compound  symmetry  system  theory  result
Sc$_{2}$Ni$_{3}$P$_{4}$  No. 115  -  r²SCAN  ε$_{2}$ at 0.5 eV excluding the intraband (Drude) term 26; ε$_{2}$ at 0.75 eV excluding the intraband (Drude) term 30; ε$_{2}$ at 1 eV excluding the intraband (Drude) term 35; ε$_{2}$ at 1.25 eV excluding the intraband (Drude) term 26; ε$_{2}$ at 1.5 eV excluding the intraband (Drude) term 20; ε$_{2}$ at 2 eV excluding the intraband (Drude) term 17
CaSn(SO$_{4}$)$_{3}$  No. 161  -  HSE  calculated E$_{g}$ (direct) 4.69 eV; bandgap calculated with spin–orbit coupling (SOC) 4.69 eV; calculated smallest same-k valence-to-conduction gap with SOC 4.69 eV
MgPt$_{6}$Sb  No. 123  121Sb Mössbauer spectroscopy  r²SCAN  δ$_{IS}$ (Sb, rel. to InSb) 0.17 mm/s; eQV_zz(Sb) -1.22 mm/s; EFG tensor eigenvalue V$_{zz}$ for Sb 2.79 ×10²¹ V/m²; η of the EFG at Sb 0.00
RbPm(SeO$_{4}$)$_{2}$  No. 147  -  r²SCAN  minimum Se–O interatomic distance 1.61 Å; minimum Pm–O interatomic distance 2.33 Å; minimum Rb–O interatomic distance 3.23 Å